Computed values

1. Ca3 Ge5 Si1 (R3, no. 146), -2.4% (0001) biaxial strain: r2SCAN computed energy band gap 0.00 eV
2. In3 Ni2 Pd1 (Cmmm, no. 65), +1% (001) biaxial strain: WC computed energy band gap 0.00 eV
3. Co2Mn (I4/mcm): vdW-DF-C09 computed energy band gap 0.00 eV
4. arsenic sulfoiodide (Pnma, no. 62), -1% (001) biaxial strain: PBE0@PBE computed energy band gap 2.66 eV
5. La1 Li1 O7 V2 (I-4m2, no. 119), uniaxial strain ε = +2% along [110]: r2SCAN computed energy band gap 0.59 eV
6. ordered Hf0.5Ti0.5S2 (Pc, no. 7): PBE0 computed energy band gap 1.84 eV
7. Al1 As5 Ga1 In4 P1 (Cm, no. 8): PBEsol (remark: doubtful: the gap is so narrow that the bands may be crossed or inverted) computed energy band gap 0.11 eV
8. NaLiCl2 (P4/mmm), -1.5% biaxial strain in the (001) plane: B3LYP computed energy band gap 7.25 eV
9. sphalerite-type cadmium(II) selenide: GW (G0W0@PBEsol) computed energy band gap 1.16 eV [measured: band gap = 1.7 eV (sphalerite, 300 K, direct)]
10. NbMn (R-3m), +4.5% shear strain between [1-100] and [0001]: r2SCAN computed energy band gap 0.00 eV
11. C3 Ti4 (R-3m, no. 166): PBE computed energy band gap 0.00 eV
12. NaAuC2N2 (R-3), at 10 GPa: optB88-vdW computed energy band gap 0.20 eV